First-principles data

| crystal | symmetry | system | method | remark | result |
|---|---|---|---|---|---|
| SnPbSeTe | #123 | - | DFT-LDA | - | lattice constant a 4.370 Å; lattice constant c 6.148 Å; density 7.531 g/cm³; mean distance to the nearest neighbour 3.074 Å; mean distance from Se to its 6 nearest neighbours 3.085 Å |
| Cr4CN3 | #65 | - | GGA-PBEsol | not the ground state | formation energy -0.36 eV/atom |
| TaSe2 | - | two-dimensional structure, 2L, θ = 180°, Se atop Ta | MS2 | - | work function 5.55 eV |
| B2CTe | - | two-dimensional structure | r²SCAN | doubtful: it includes the strain energy of another functional's geometry | formation energy 0.81 eV/atom |
| Pt2Co4IrPd | #13 | SL with (m, n) = (2, 2) | GGA-PBEsol | - | formation energy 0.04 eV/atom |
| SrMgZnN2 | P2/m | 1 + 1 superlattice | PET-OMat-S (machine-learned potential) | - | bulk modulus 100 GPa |
| NbTaAsP | #6 | SL with (m, n) = (2, 2) | GGA-PBE | - | density 9.392 g/cm³; mean distance to the nearest neighbour 2.558 Å; lattice constant a 6.829 Å; lattice constant b 3.399 Å; lattice constant c 12.06 Å; β of the conventional cell 106.3 ° |
| TaWMo2As2P2 | Pmm2 | 2 + 2 superlattice | GGA-PBE | - | volume 15.8 Å³/atom |